Simulation summary

Calculations on HgPbZn2S3Se in Cm (on the lattice of CdHgZn2S3Se) with r2SCAN+rVV10 yield a me* of 0.24 m_0.
With PET-OMat-S (machine-learned potential), we obtain for MnNiSb2 in P-3m1 (remark: not the ground state) a compression modulus of 65 GPa.